Computed values

Within HSE06 ΔSCF on r2SCAN geometries, a Ga atom (neighbours O at 1.84, 1.84, 1.86 and 1.87 Å; nearest metal Zn at 3.09 Å) in non-crystalline InGaZnO4 (defect-free, melt-quenched sample 1) (remark: not checked against measurements; a learned potential made the glass) is found to have a Ga 2p core-level binding energy shift relative to the Ga average in the defect-free film of -0.04 eV.